rev-vdW-DF2 run on NH2/TiC(100), clean surface, coverage 0.82 per nm², intact finished: shortest N-Ti bond length between adsorbate and surface = 2.17 Å